According to vdW-DF2, FeNi4Pt4 [I4/mmm] (remark: doubtful: it includes the strain energy of another functional's geometry) has an energy of formation of 0.0 eV/atom.

At the r2SCAN+D3(BJ) level, CH3BrClF [Pnma] shows an energy of formation of -0.5 eV/atom.

At the HSE06 hybrid DFT level, La4Zn4SiGe3 [C2] shows an energy of formation of -0.7 eV/atom.

According to DFT (PBEsol), Ge2Li2Se3 [C2/m] has an energy of formation of -0.6 eV/atom.

According to DFT (PBEsol), CdPb3S3Se [R3m] has an energy of formation of -0.5 eV/atom.

At the PET-OMat-S (machine-learned potential) level, GeNb2Ni2Si [Pmc2_1] shows an energy of formation of -0.6 eV/atom.

At the HSE06 hybrid DFT level, Pb2Mg4SSe5 [P3m1] shows an energy of formation of -1.1 eV/atom.

At the BLYP level, Br4Cl2Cs2Ru [I4/mmm] (remark: doubtful: it includes the strain energy of another functional's geometry) shows an energy of formation of -1.3 eV/atom.

According to DFT-LDA, IrSb3Se3S5 [Cm] (remark: doubtful: it includes the strain energy of another functional's geometry) has an energy of formation of -0.4 eV/atom.

According to AM05, Se2TaZr [P6_3/mmc] has an energy of formation of -0.5 eV/atom.

At the r2SCAN+rVV10 level, AuC2Pd5 [C2] shows an energy of formation of 0.3 eV/atom.

According to PET-OMAD-S (machine-learned potential), Hg2S5Zn3 [R3m] has an energy of formation of -0.5 eV/atom.

At the GAM level, Cu3Ti4 [I4/mmm] shows an energy of formation of 0.0 eV/atom.

At the r2SCAN meta-GGA level, Ag2GaInO4 [P312] shows an energy of formation of -1.3 eV/atom.

At the DFT (PBEsol) level, Cd2SbZr [I-4m2] shows an energy of formation of -0.2 eV/atom.

At the r2SCAN meta-GGA level, AgAlSe2 [Amm2] shows an energy of formation of -0.6 eV/atom.

According to PET-OMAD-S (machine-learned potential), Cu2K2STe [Amm2] has an energy of formation of -0.6 eV/atom.

According to PET-OMat-S (machine-learned potential), Co4Ge3SiV4 [P-43m] has an energy of formation of -0.4 eV/atom.

According to DFT-LDA, F6IrMg [R-3] has an energy of formation of -2.6 eV/atom.

At the DFT-LDA level, AuNi9Sn2 [P-3m1] (remark: doubtful: it includes the strain energy of another functional's geometry) shows an energy of formation of -0.1 eV/atom.

According to BLYP, CoLa3Mg3Pd2 [P-62m] (remark: doubtful: it includes the strain energy of another functional's geometry) has an energy of formation of -0.6 eV/atom.

According to DFT (PBEsol), TaVSi3C5 [P3m1] has an energy of formation of 0.0 eV/atom.

According to DFT (PBEsol), O4WZr [I4_1/amd] has an energy of formation of -2.5 eV/atom.

At the DFT-LDA level, Sb2Sc3Te [P-3m1] shows an energy of formation of -1.2 eV/atom.